Computed values

| Formula | System | Theory | Nearest surface Rh distance from adsorbate C [Å] | Maximum Rh-C bond length within the adsorbate [Å] | Largest C-C bond length inside the adsorbate [Å] |
|---|---|---|---|---|---|
| Rh(C2H4)2Cp adsorbed on Rh(111) precovered with 7.6 CO per nm² | supercell area of 1.57 nm² | rev-vdW-DF2 | 2.16 | 2.40 | 1.49 |